compound & symmetry & method & remark & ΔE_mix vs. Pm-3m CsPbF3 and Pm-3m CsSnF3 [meV/atom] \\
\hline
PbSn3Cs4F12 & Im-3m & SevenNet-0 (machine-learned potential) & doubtful: the cell and its end members may not have kept one structure & -1.897 \\
PbSnCs2F6 & P4/mmm & PBEsol & - & 0.250 \\